| crystal | space group | case | functional | remark | result |
|---|---|---|---|---|---|
| cubic Cs2InCrI6 | #225 | - | optPBE-vdW | not the ground state | magnetization M 0.30 μ_B/atom |
| orthorhombic MgSn2O3 | #25 | ultrathin sheet, 2-layer stack | rVV10 | doubtful | VBM depth below vacuum 3.77 eV |